{"formula": "barium indium arsenide (BaIn2As2)", "sg": "No. 10", "xc": "r2SCAN+rVV10", "mean phonon frequency (Ba) [cm-1]": 84, "mean phonon frequency (In) [cm-1]": 112, "mean phonon frequency (As) [cm-1]": 150}
{"formula": "In2TeSe2", "sg": "No. 109", "xc": "r2SCAN+rVV10", "mean phonon frequency (In) [cm-1]": 122, "mean phonon frequency (Te) [cm-1]": 85, "mean phonon frequency (Se) [cm-1]": 146}
{"formula": "cesium erbium silver telluride (CsEr2Ag3Te5)", "sg": "No. 63", "xc": "r2SCAN+rVV10", "mean phonon frequency (Cs) [cm-1]": 60, "mean phonon frequency (Ag) [cm-1]": 77, "mean phonon frequency (Er) [cm-1]": 85, "mean phonon frequency (Te) [cm-1]": 104}
{"formula": "MnSnO4", "sg": "I-4m2", "xc": "r2SCAN+U", "mean phonon frequency (Mn) [cm-1]": 299, "mean phonon frequency (Sn) [cm-1]": 219, "mean phonon frequency (O) [cm-1]": 449}
{"formula": "Sr4Cu2Fe3O8Se2", "sg": "I4/mmm", "xc": "r2SCAN", "mean phonon frequency [cm-1]": 249, "Debye temperature of the mean phonon frequency [K]": 477, "widest phonon gap [cm-1]": 35, "zero point energy [meV/atom]": 46.2, "isochoric specific heat at 298 K [J/(g K)]": 0.440}
{"formula": "Ba8Zr3Sb4O24", "sg": "I4/mmm", "xc": "r2SCAN", "mean phonon frequency (Ba) [cm-1]": 106, "mean phonon frequency (Zr) [cm-1]": 233, "mean phonon frequency (Sb) [cm-1]": 240, "mean phonon frequency (O) [cm-1]": 393}
{"formula": "calcium lutetium oxide (CaLu2O4)", "sg": "No. 63", "xc": "r2SCAN", "mean phonon frequency (Ca) [cm-1]": 211, "mean phonon frequency (Lu) [cm-1]": 140, "mean phonon frequency (O) [cm-1]": 399}
{"formula": "chalcopyrite CuInS2", "sg": "I-42d", "xc": "r2SCAN", "mean phonon frequency (Cu) [cm-1]": 109, "mean phonon frequency (In) [cm-1]": 123, "mean phonon frequency (S) [cm-1]": 263}
{"formula": "strontium magnesium copper arsenide (Sr3Mg2Cu2As4)", "sg": "No. 164", "xc": "r2SCAN", "mean phonon frequency (Sr) [cm-1]": 114, "mean phonon frequency (Mg) [cm-1]": 250, "mean phonon frequency (Cu) [cm-1]": 125, "mean phonon frequency (As) [cm-1]": 147}
{"formula": "BaSr2RhO5", "sg": "Immm", "xc": "r2SCAN", "mean phonon frequency [cm-1]": 275, "Debye temperature of the mean phonon frequency [K]": 528, "widest phonon gap [cm-1]": 41, "zero point energy [meV/atom]": 51.1, "isochoric specific heat at 298 K [J/(g K)]": 0.382}
{"formula": "YSc(AsO4)2", "sg": "No. 119", "xc": "r2SCAN", "mean phonon frequency (Y) [cm-1]": 208, "mean phonon frequency (Sc) [cm-1]": 234, "mean phonon frequency (As) [cm-1]": 339, "mean phonon frequency (O) [cm-1]": 462}
{"formula": "lanthanum beryllium vanadium sulfide (La3BeVS7)", "sg": "No. 173", "xc": "r2SCAN", "mean phonon frequency [cm-1]": 213, "Debye temperature of the mean phonon frequency [K]": 409, "widest phonon gap [cm-1]": 133, "zero point energy [meV/atom]": 39.6, "isochoric specific heat at 298 K [J/(g K)]": 0.384}
{"formula": "MgCl2·H2O", "sg": "No. 62", "xc": "r2SCAN+rVV10", "mean phonon frequency (Mg) [cm-1]": 260, "mean phonon frequency (O) [cm-1]": 390, "mean phonon frequency (H) [cm-1]": 1615, "mean phonon frequency (Cl) [cm-1]": 172}
{"formula": "NiCo4VS8", "sg": "R3m", "xc": "r2SCAN", "mean phonon frequency [cm-1]": 277, "Debye temperature of the mean phonon frequency [K]": 532, "widest phonon gap [cm-1]": 76, "zero point energy [meV/atom]": 51.6, "isochoric specific heat at 298 K [J/(g K)]": 0.495}
{"formula": "Ca2SnO4", "sg": "Pbam", "xc": "r2SCAN", "mean phonon frequency (Ca) [cm-1]": 240, "mean phonon frequency (Sn) [cm-1]": 204, "mean phonon frequency (O) [cm-1]": 412}
{"formula": "yttrium chromium oxide (YCrO4)", "sg": "No. 98", "xc": "r2SCAN+U", "mean phonon frequency (Y) [cm-1]": 178, "mean phonon frequency (Cr) [cm-1]": 401, "mean phonon frequency (O) [cm-1]": 420}
{"formula": "double perovskite Ca2InTaO6", "xc": "r2SCAN", "mean phonon frequency (Ca) [cm-1]": 211, "mean phonon frequency (In) [cm-1]": 183, "mean phonon frequency (Ta) [cm-1]": 180, "mean phonon frequency (O) [cm-1]": 417}
{"formula": "intermetallic V3Sn", "sg": "No. 223", "xc": "r2SCAN", "mean phonon frequency [cm-1]": 197, "Debye temperature of the mean phonon frequency [K]": 377, "widest phonon gap [cm-1]": 0, "zero point energy [meV/atom]": 36.6, "isochoric specific heat at 298 K [J/(g K)]": 0.339, "experiment": "Debye temperature 360 K (A15)"}
{"formula": "epsilon-Lu2S3", "xc": "r2SCAN", "mean phonon frequency (Lu) [cm-1]": 103, "mean phonon frequency (S) [cm-1]": 236}
{"formula": "monoclinic 6H-perovskite Ba3CaIr2O9", "xc": "r2SCAN", "mean phonon frequency [cm-1]": 290, "Debye temperature of the mean phonon frequency [K]": 557, "widest phonon gap [cm-1]": 123, "zero point energy [meV/atom]": 54.0, "isochoric specific heat at 298 K [J/(g K)]": 0.314}
{"formula": "calcium gallium fluoride (CaGaF5)", "sg": "No. 15", "xc": "r2SCAN", "mean phonon frequency (Ca) [cm-1]": 233, "mean phonon frequency (Ga) [cm-1]": 264, "mean phonon frequency (F) [cm-1]": 293}
{"formula": "zinc oxide (ZnO)", "sg": "No. 186", "xc": "r2SCAN", "mean phonon frequency (Zn) [cm-1]": 185, "mean phonon frequency (O) [cm-1]": 453}
{"formula": "indium tin selenide (InSnSe)", "sg": "No. 164", "xc": "r2SCAN+rVV10", "mean phonon frequency [cm-1]": 122, "Debye temperature of the mean phonon frequency [K]": 233, "widest phonon gap [cm-1]": 12, "zero point energy [meV/atom]": 22.6, "isochoric specific heat at 298 K [J/(g K)]": 0.231}
{"formula": "YSc(BO3)2", "sg": "No. 148", "xc": "r2SCAN", "mean phonon frequency (Y) [cm-1]": 169, "mean phonon frequency (Sc) [cm-1]": 278, "mean phonon frequency (B) [cm-1]": 895, "mean phonon frequency (O) [cm-1]": 493}
{"formula": "strontium nickel oxide (SrNi4O8)", "sg": "No. 166", "xc": "r2SCAN+U", "mean phonon frequency (Sr) [cm-1]": 124, "mean phonon frequency (Ni) [cm-1]": 339, "mean phonon frequency (O) [cm-1]": 494}
{"formula": "Sr4OBr6", "sg": "No. 186", "xc": "r2SCAN+rVV10", "mean phonon frequency (Sr) [cm-1]": 114, "mean phonon frequency (O) [cm-1]": 353, "mean phonon frequency (Br) [cm-1]": 97}
{"formula": "manganese zirconium sulfide (Mn2ZrS4)", "sg": "No. 91", "xc": "r2SCAN", "mean phonon frequency (Mn) [cm-1]": 147, "mean phonon frequency (Zr) [cm-1]": 143, "mean phonon frequency (S) [cm-1]": 235}
{"formula": "praseodymium copper oxide (Pr2Cu2O5)", "sg": "No. 55", "xc": "r2SCAN", "mean phonon frequency (Pr) [cm-1]": 131, "mean phonon frequency (Cu) [cm-1]": 229, "mean phonon frequency (O) [cm-1]": 373}
{"formula": "Dy2Cu(SO4)2(TeO3)2", "sg": "P-1", "xc": "r2SCAN", "mean phonon frequency (Dy) [cm-1]": 131, "mean phonon frequency (Cu) [cm-1]": 207, "mean phonon frequency (Te) [cm-1]": 187, "mean phonon frequency (S) [cm-1]": 686, "mean phonon frequency (O) [cm-1]": 479}
{"formula": "CaMn2Bi2", "sg": "P21/m", "xc": "r2SCAN", "mean phonon frequency [cm-1]": 112, "Debye temperature of the mean phonon frequency [K]": 214, "widest phonon gap [cm-1]": 11, "zero point energy [meV/atom]": 20.7, "isochoric specific heat at 298 K [J/(g K)]": 0.213}
{"formula": "NASICON NaZr2(PO4)3", "xc": "r2SCAN", "mean phonon frequency (Na) [cm-1]": 130, "mean phonon frequency (Zr) [cm-1]": 234, "mean phonon frequency (P) [cm-1]": 655, "mean phonon frequency (O) [cm-1]": 499}
{"formula": "cesium zinc phosphide (CsZn4P3)", "sg": "No. 123", "xc": "r2SCAN", "mean phonon frequency (Cs) [cm-1]": 57, "mean phonon frequency (Zn) [cm-1]": 125, "mean phonon frequency (P) [cm-1]": 247}